DFT results

r2SCAN run on Pb3Sn2SSe4 [Cm] finished: mean distance from the Pb site to its 6 nearest neighbours = 3.069 Å
PBEsol run on HfPb2GeSi2N8 [Cm] finished: mean distance from the Pb site to its 6 nearest neighbours = 2.262 Å